DFT results

BaPb3Te4 (Cmmm) by HSE06 → theoretical direct band gap 1.49 eV, theoretical Eg (with SOC) 0.47 eV, theoretical Eg^dir (with SOC) 0.49 eV
C12H12I3N2Sb (P-1) by r2SCAN+rVV10 → theoretical Eg^dir (with SOC) 2.23 eV
InHfSe2 (R3m) by r2SCAN+rVV10 → interband ε2 at 0.5 eV 16, interband ε2 at 0.75 eV 22, interband ε2 at 1 eV 26, interband ε2 at 1.25 eV 13, interband ε2 at 1.5 eV 3.3, interband ε2 at 2 eV 4.5
Ca3MgSi2O8 (tricalcium magnesium disilicate) (C2/c) by r²SCAN → E_f -3.25 eV per atom; vs observed: Ca3MgSi2O8 (merwinite, P21/c): formation enthalpy -3.3815 eV/atom (298 K)
Zr4GaPN2 (P-6m2) by r²SCAN → interband ε2 at 0.5 eV 52, interband ε2 at 0.75 eV 43, interband ε2 at 1 eV 36, interband ε2 at 1.25 eV 30, interband ε2 at 1.5 eV 26, interband ε2 at 2 eV 20
Pb2MgPuO6 (P21/c) by r2SCAN+U → V/N 14.1 Å^3/atom
PtAuSb4 (P21/c) by r²SCAN → D(EF) 0.42 per eV per atom
FeRuTe4 (P2/m) by r²SCAN → slope of Eg versus pressure -4.3 meV/GPa, theoretical dE_g/d ln V 0.45 eV, theoretical hydrostatic deformation potential of the lowest direct gap (dE/d ln V) -0.56 eV, K 105 GPa